Simulation summary

Q: What does DFT (r2SCAN) give for a Ga atom (bonded to 4 O; 2.46 Å from the defect) at interstitial H (charge +1; as a hydroxyl; nearest metals Ga at 2.5 Å, Ga at 2.5 Å, Ga at 2.8 Å, Zn at 3.1 Å and Zn at 3.3 Å) in a-GaZnO (Ga:Zn = 5:1) (remark: such values missed their lab check; a learned potential made the glass)?
A: The ⁷¹Ga C_Q is 19.6 MHz and the asymmetry η$_Q$ of the quadrupole coupling tensor is 0.43.

Q: What does HSE06 on r2SCAN geometries give for a Ga atom (bonded to 4 O and 1 H; to 4 O without the defect; 2.01 Å from the defect) at an O vacancy holding one H (charge -1; as H on metal; the missing O was bonded to 3 Ga; nearest metals Ga at 1.5 Å, Ga at 1.7 Å, Ga at 2.0 Å, Ga at 3.1 Å and Ga at 3.3 Å) in Ga$_2$O$_3$ with an amorphous structure (remark: such values missed their lab check; a learned potential made the glass; metals trap two of the electrons)?
A: The ⁷¹Ga C_Q is 27.3 MHz.

Q: What does HSE06 on r2SCAN geometries give for a Ga atom (bonded to 4 O; 3.14 Å from the defect) at an O vacancy (charge +2; the missing O was bonded to 4 Ga; nearest metals Ga at 2.2 Å, Ga at 2.3 Å, Ga at 3.1 Å, Ga at 3.1 Å and Ga at 3.1 Å) in a-InGaO (In:Ga = 1:5) (remark: such values missed their lab check; a learned potential made the glass; includes a lasting rearrangement of the glass)?
A: The ⁷¹Ga C_Q is 32.2 MHz.

Q: What does LAK on r2SCAN geometries give for a Ga atom (bonded to 5 O; 3.90 Å from the defect) at interstitial H (charge -1; as H on metal; nearest metals Ga at 1.6 Å, Ga at 1.6 Å, Ga at 2.5 Å, Ga at 3.1 Å and Ga at 3.3 Å) in amorphous 1:4:1 indium-gallium-zinc oxide (remark: such values missed their lab check; a learned potential made the glass; usually not the lowest form at this charge; includes a lasting rearrangement of the glass)?
A: The ⁷¹Ga C_Q is 5.9 MHz.